a-InGaZnO$_{4}$ (cooling rate 3 K/ps), In atom (neighbours O at 2.09, 2.14, 2.16, 2.21, 2.22 and 2.22 Å; nearest metal Ga at 3.00 Å), undefected host, quenched structure no. 8 / DFT-r2SCAN (remark: not checked against measurements; a learned potential made the glass) / In 1s BE shift (initial state only) vs. mean In BE of the defect-free film: -0.40 eV